Computed values

With r²SCAN+rVV10, we obtain for the reaction Si2H6(g) → SiH3* + SiH3* (dissociative adsorption; SiH3 goes to the Ga atom and SiH3 to the As atom) at two bonded surface atoms (bare Ga and bare As) on bare GaAs(111)A(2×2) slab (1.66 nm² surface cell) a change in activation energy on including ZPE, with the adsorbed state as the initial state of -0.04 eV, a ZPE contribution to the saddle-point energy relative to the separated reactants of -0.02 eV, a zero-point vibrational energy (ZPVE) correction to the adsorption energy of the reactant before it reacts of 0.03 eV and a ΔE$_{ZPE}$ of the product state, referenced to the separated reactants of 0.04 eV.
Calculations on the etch step (*O)3SiF + HF(g) + H2O(g) → (*O)2SiF2 + *OH + H2O(g) (HF breaking the Si-O back bond, with H2O as the proton's relay; biaxially strained by +2%) on α-cristobalite SiO2(101) with 4.9 single silanols per nm² (1.70 nm² cell) with r²SCAN+rVV10 yield a ΔE$_{ZPE}$, adsorbed reactant to TS of 0.01 eV, a vibrational zero-point correction to the saddle-point energy relative to the infinitely separated reactants of 0.19 eV, a ΔE$_{ZPE}$ (coadsorption of both molecules, before reaction) of 0.18 eV and a ΔE$_{ZPE}$ (separated reactants → separated products) of 0.10 eV.
Calculations on the etch step (*Si)3SiBr + H2O(g) → (*Si)3Si(OH) + HBr(g) (H2O replacing Br) on Br-covered Si(111) with one adatom bound to each topmost Si (1.15 nm² surface cell) with r²SCAN+rVV10 yield a ΔE$_{ZPE}$, adsorbed reactant to TS of 0.00 eV, a vibrational zero-point correction to the saddle-point energy relative to the infinitely separated reactants of 0.03 eV, a zero-point vibrational energy (ZPVE) correction to the pre-reaction adsorption energy of 0.03 eV and a ΔE$_{ZPE}$ (separated reactants → separated products) of -0.07 eV.
With r²SCAN+rVV10, we obtain for the reaction ZnEt2 → ZnEt* + Et* (dissociative adsorption) on clean wurtzite ZnO(10$\bar{1}$0) surface (1.34 nm² surface cell) a change in activation energy on including ZPE, with the adsorbed state as the initial state of 0.00 eV, a ZPE contribution to the saddle-point energy relative to the separated reactants of -0.01 eV, a zero-point vibrational energy (ZPVE) correction to the adsorption energy of the reactant before it reacts of -0.01 eV and a ΔE$_{ZPE}$ of the product state, referenced to the separated reactants of -0.02 eV.
With r²SCAN+rVV10, we obtain for the reaction O-H* + BH3 → O-BH2* + H2 (first ligand exchange) on hydroxylated monoclinic HfO$_2$($\bar{1}$11), with 2.3 terminal OH and 2.3 bridging OH per nm² (1.31 nm² supercell) (remark: other bonds change too) a change in zero-point energy from the adsorbed initial state to the transition state of -0.14 eV, a ΔE$_{ZPE}$ of the TS, referenced to infinitely separated reactants of 0.02 eV and a ZPE contribution to ΔE$_{rxn}$ (separated products relative to separated reactants) of -0.05 eV.
With r²SCAN+rVV10, we obtain for the ligand transfer F* + GeCl4 → Cl* + GeFCl3, which hands Cl to a top Ga atom (originally bonded to 5 F) on fivefold site on the (01$\bar{1}$2) surface of GaF$_3$ (2.01 nm² surface cell) a ZPE(TS) − ZPE(adsorbed state) of 0.00 eV, a change in zero-point energy from the separated reactants to the transition state of 0.02 eV and a ΔZPE_ads (before reaction) of 0.02 eV.
Calculations on the etch step *GaCl + HCl(g) → *GaCl-Cl + H (on 1 As), where Cl is shared with In (HCl splitting its H-Cl bond; once the site has reacted with 1 HCl) on In$_{0.5}$Ga$_{0.5}$As(110) (clean surface) (1.46 nm² surface cell) with r²SCAN+rVV10 (remark: the alloy is an ordered stand-in; the molecule first splits at other atoms) yield a zero-point correction to the activation barrier (from an intermediate) of -0.01 eV and a vibrational zero-point correction to the saddle-point energy relative to the infinitely separated reactants of 0.03 eV.
Calculations on the reaction O-H* + O-Hf(NEtMe)3* → (O)2Hf(NEtMe)2* + HNEtMe (later ligand exchange; following O-H* + Hf(NEtMe)4 → O-Hf(NEtMe)3* + HNEtMe; the grafted Hf is bonded to one O and one OH of the surface) on amorphous Ta2O5 with 4.7 OH per nm² (1.27 nm² cell) with r²SCAN+rVV10 (remark: one patch of a glass that a learned potential made) yield a ZPE correction to the activation barrier, measured from an intermediate of 0.02 eV.
With r²SCAN+rVV10, we obtain for the reaction O-H* + AlMe3 → O-AlMe2* + CH4 (first ligand exchange) on Ge(100)-(2×1), with one OH and one H on each dimer, and every OH on the same side of the row (1.28 nm² cell) a change in activation energy on including ZPE, with the adsorbed state as the initial state of -0.10 eV, a ZPE contribution to the saddle-point energy relative to the separated reactants of -0.04 eV, a zero-point vibrational energy (ZPVE) correction to the adsorption energy of the reactant before it reacts of 0.07 eV and a ZPE(separated products) − ZPE(separated reactants) of 0.05 eV.
With r²SCAN+rVV10, we obtain for the reaction AsH2C(CH3)3(g) + CH3* → AsHC(CH3)3* + CH4(g) (exchange with a surface group; the molecule's H atom bonds to the surface group's C atom, and the rest of the molecule stays on the surface) at a surface Ga atom on otherwise pristine mixed-dimer GaP(001)(2×4) (next to one H-capped P atom, supercell area 2.36 nm²) a change in zero-point energy from the adsorbed initial state to the transition state of -0.09 eV, a ΔE$_{ZPE}$ of the TS, referenced to infinitely separated reactants of -0.08 eV, a ΔZPE of adsorption prior to reaction of 0.01 eV and a ZPE contribution to ΔE$_{rxn}$ (separated products relative to separated reactants) of 0.03 eV.
Calculations on the reaction SiH2Cl2(g) → SiH2Cl* + Cl* (dissociative adsorption; SiH2Cl goes to the Ge atom and Cl to the B atom) at the two atoms of one dimer (bare Ge and bare B) on otherwise H-terminated Ge(001)-(2×1) (2.56 nm² surface cell) with r²SCAN+rVV10 yield a change in activation energy on including ZPE, with the adsorbed state as the initial state of -0.03 eV, a ZPE contribution to the saddle-point energy relative to the separated reactants of -0.02 eV and a zero-point vibrational energy (ZPVE) correction to the adsorption energy of the reactant before it reacts of 0.01 eV.
With r²SCAN+rVV10, we obtain for the reaction N2H4(g) → NH2* + NH2* (dissociative adsorption; NH2 goes to the In rest atom and NH2 to the In adatom) at an adatom and the nearest rest atom (bare In and bare In) on In-adatom-stabilized clean InN(0001)-(2×2) surface (1.30 nm² surface cell) (remark: a structure isn't fully relaxed) a change in activation energy on including ZPE, with the adsorbed state as the initial state of -0.14 eV and a ZPE contribution to the saddle-point energy relative to the separated reactants of -0.06 eV.